Calculated properties

Calculations on Mn at the Σ7 (321)[-111] symmetric tilt grain boundary in fcc Ir (1.21 solute atoms per nm²) with r²SCAN (remark: this method missed its lab check; the functionals disagree on the sign) yield a minimum segregation energy over all sites, relative to the most stable bulk Ir site (negative if bound) of -0.06 eV.